Simulation summary

At the B3LYP-D4/C-PCM with no outer waters level, the aqueous species Ce(C3H2O4)2(H2O)4⁻ (square antiprismatic, doublet, ligand bound by 4 carboxyl O; ligand, in any protonation state: malonate) shows a shortest bond length from Ce to the ligand's carboxyl O of 2.419 Å, a longest bond length from Ce to the ligand's carboxyl O of 2.471 Å, a shortest bond length from Ce to water of 2.624 Å and a longest bond length from Ce to water of 2.737 Å.